First-principles data

Compound & Symmetry & Case & Theory & Net magnetic moment [μB/atom] \\
\hline
rhombohedral Co$_3$Au$_3$Sn$_2$ & R3m & - & optB88-vdW & 0.45 \\
MnFeCo2 & P2/m & +2.4% biaxial strain in the (010) plane & LDA & 2.21 \\